Ag₃Mg, (0001) slab, around 7 angstroms thick, outermost silver swapped out for cadmium; hybrid DFT (HSE06); density of states within about 0.2 eV of the Fermi level 0.371 states/eV per atom
In₃Na (Pm3̄m, cubic), neutral indium vacancy (VIn), simulation box of 32 atoms; hybrid DFT (HSE06); density of states within about 0.4 eV of the Fermi level 0.354 states/eV per atom